{"compound": "(2×1)-reconstructed Si(100) with OH/H-capped dimers (one of each per dimer), every OH on the same side of the row", "system": "etch step (*Si)2(*SiH)Si(OH) + HF(g) → (*Si)2SiF(OH) + *SiH2 (HF breaking the Si-Si dimer bond), periodic surface cell, 1.18 nm² in area", "method": "HSE06-D3(BJ)//r2SCAN+rVV10", "remark": "not checked against measurements", "E_ads of the reactant prior to reaction (more negative = stronger binding) [eV]": -0.69, "reaction energy with the separated reactants as the zero of energy [eV]": -1.31}
{"compound": "amorphous SiO2 with 4.1 OH per nm²", "system": "etch step (*O)2Si(OH)2 + H2O(g) → (*O)Si(OH)3 + *OH (H2O breaking the Si-O back bond, with a neighbouring group of the surface as the proton's relay; once the site has reacted with 1 H2O), at the Si that starts bonded to O at 1.62, O at 1.63, O at 1.63 and O at 1.64 Å, whose 1.64 Å bond breaks, 1.45 nm² cell", "method": "r2SCAN+rVV10", "remark": "not checked against measurements; one patch of a glass that a learned potential made; one site of one small amorphous model; the surface is metastable, as it has a lower form", "E_ads = E(surface + reactant) − E(surface) − E(reactant) [eV]": -0.80, "product energy minus the sum of the isolated reactant energies [eV]": -0.26, "reaction energy at the most favourable site found (product relative to separated reactants) [eV]": -0.57}